Task: estimate the HSE06 with independent particles result for SrPbGeO4 in P212121 (wavelength: 589).
Answer: linear absorption coefficient at a wavelength of 589 nm from HSE06 hybrid-functional bands 0 per μm, HSE06 high-frequency dielectric constant in the independent-particle approximation 3.68 and constringence from HSE06 hybrid-functional bands 28.0

Task: estimate the HSE06 with independent particles result for orthorhombic TiCaO3 in #62 (wavelength: 589).
Answer: linear absorption coefficient at a wavelength of 589 nm from HSE06 hybrid-functional bands 0 per μm, HSE06 high-frequency dielectric constant in the independent-particle approximation 4.63 and constringence from HSE06 hybrid-functional bands 21.3
When TiCaO3 (Pnma) is measured, the electronic permittivity is 6 (300 K).

Q: What does HSE06 with independent particles give for α-Ga2O3 in #167 (wavelength: 589)?
A: The linear absorption coefficient at a wavelength of 589 nm from HSE06 hybrid-functional bands is 0 per μm, the HSE06 high-frequency dielectric constant in the independent-particle approximation is 3.56 and the constringence from HSE06 hybrid-functional bands is 51.6.
Experiment gives it an electronic permittivity of 3.69 (α, corundum).

Task: estimate the HSE06 with independent particles result for Y2O2Te in #139 (wavelength: 589).
Answer: linear absorption coefficient at a wavelength of 589 nm from HSE06 hybrid-functional bands 0 per μm and HSE06 high-frequency dielectric constant in the independent-particle approximation 6.00